First-principles data

HSE06 on r²SCAN geometries run on amorphous In-Ga-Zn oxide (In:Ga:Zn = 2:3:1), Ga atom (bonded to 4 O; 3.04 Å from the defect) at interstitial H (charge -1; as H on metal; nearest metals Ga at 1.8 Å, In at 2.0 Å, Ga at 2.8 Å, Ga at 3.0 Å and Ga at 3.2 Å) (remark: such values missed their lab check; a learned potential made the glass; usually not the lowest form at this charge) finished: ⁷¹Ga quadrupole coupling C_Q (eQV_zz/h) = -14.2 MHz